{"formula": "YScSe3", "sg": "Pnma, no. 62", "xc": "G0W0@r2SCAN (with r2SCAN's spin-orbit coupling added)", "calculated lowest direct G₀W₀ quasiparticle gap including SOC [eV]": 2.73, "calculated offset of the smallest direct gap above the band gap in G0W0 with SOC [eV]": 0.21}
{"formula": "Cu5O4", "sg": "P2/m, no. 10", "case": "transition: Néel", "xc": "HSE06 fit to orders", "θCW (HSE06, fit to magnetic configurations) [K]": -92}
{"formula": "La5Mo2O12", "sg": "C2, no. 5", "xc": "r2SCAN+U", "magnetic moment per atom [Bohr magnetons per atom]": 0.0}
{"formula": "LuCr2Zn4", "sg": "I4/mmm, no. 139", "xc": "r2SCAN", "crystal density [g/cc]": 8.11, "energy relative to competing phases [meV atom⁻¹]": -2, "cohesive energy per atom [eV/atom]": 2.70, "N(EF) [per eV per atom]": 0.22}
{"formula": "Li5InO4", "sg": "Pmmn", "case": "(011) surface", "xc": "r2SCAN", "surface energy [J/m^2]": 0.7}
{"formula": "LiTi2VN4", "sg": "R-3m", "case": "double counting: following, kelvin: 600", "xc": "PBEsol+DMFT at 600 K, paramagnetic", "paramagnetic DMFT band gap [eV]": 0.0, "DMFT mass enhancement": 1.60, "electronic specific heat coefficient γ per formula unit from dynamical mean-field theory [mJ/(mol K²)]": 5.6, "maximum single-axis long-lived local moment of the paramagnetic phase from DMFT [μB]": 0.50, "largest instantaneous local magnetic moment along one axis from DMFT [μB]": 1.82}
{"formula": "Mo3Ge2", "sg": "C2/m, no. 12", "xc": "r2SCAN", "magnetic moment per atom [Bohr magnetons per atom]": 0.0}
{"formula": "La2Co15Ni2", "sg": "R-3m, no. 166", "xc": "r2SCAN", "calculated electronic band gap [eV]": 0.0}
{"formula": "MnRuO4", "sg": "I4_1md, no. 109", "xc": "r2SCAN+U", "energy change from FM to the most stable non-FM ordering [meV per magnetic atom]": -69}
{"formula": "V3GeH", "sg": "P4_2/mmc, no. 131", "xc": "r2SCAN", "magnetic moment per atom [Bohr magnetons per atom]": 0.0}
{"formula": "IrB", "sg": "I41md", "case": "(116) surface", "xc": "r2SCAN", "surface energy [J/m^2]": 1.9}
{"formula": "CaMg(BO3)F", "sg": "Pnma, no. 62", "xc": "r2SCAN", "crystal density [g/cc]": 3.02, "energy relative to competing phases [meV atom⁻¹]": 39, "cohesive energy per atom [eV/atom]": 5.98}
{"formula": "Cu8Cr4Ge3O16", "sg": "P2/m, no. 10", "xc": "r2SCAN+U", "formation energy from the elements [eV/atom]": -1.5}
{"formula": "LuNbGe", "sg": "Pnma, no. 62", "xc": "r2SCAN", "crystal density [g/cc]": 9.41, "cohesive energy per atom [eV/atom]": 5.51, "N(EF) [per eV per atom]": 0.587}
{"formula": "GeSiON2", "sg": "Cm", "xc": "r2SCAN", "magnetic moment per atom [Bohr magnetons per atom]": 0.0}
{"formula": "YCu5S4", "sg": "Pnma, no. 62", "xc": "r2SCAN+rVV10", "calculated minimum direct band gap [eV]": 1.11}
{"formula": "LaPdSb", "sg": "F-43m, no. 216", "case": "type: ZrBeSi", "xc": "derived from the RPA on a second structure type (on r2SCAN's orbitals)", "unsigned energy difference vs. the ZrBeSi-type structure (RPA) [meV atom⁻¹]": 17}
{"formula": "CeMnFeB6", "sg": "Pbam", "xc": "r2SCAN", "formation energy from the elements [eV/atom]": -0.4}
{"formula": "In2SiSe5", "sg": "P-1, no. 2", "xc": "r2SCAN+rVV10", "atomic volume [Å³ per atom]": 28}
{"formula": "Bi2FeCrO6", "sg": "R3", "xc": "r2SCAN+U", "shear elastic modulus [GPa]": 58, "elastic modulus [GPa]": 151}
{"formula": "Ga2Si", "sg": "C2, no. 5", "xc": "r2SCAN", "formation energy from the elements [eV/atom]": 0.1}
{"formula": "NiPt4H5", "sg": "I-4, no. 82", "xc": "a learned potential, on a structure that the potential relaxed and DFT didn't", "MLIP-relaxed volume (no DFT relaxation) [Å³ per atom]": 8.88, "E_f (MLIP energy and geometry, not DFT-relaxed) [eV/atom]": 0.146, "MLP-predicted formation energy with respect to competing phases for a structure relaxed by the MLP only, without DFT [meV atom⁻¹]": 190}
{"formula": "C21N", "sg": "P-1, no. 2", "xc": "r2SCAN", "crystal density [g/cc]": 2.20, "energy relative to competing phases [meV atom⁻¹]": 43, "cohesive energy per atom [eV/atom]": 7.44}
{"formula": "Lu5Cu3O12", "sg": "P1, no. 1", "xc": "r2SCAN+U", "formation energy from the elements [eV/atom]": -2.7}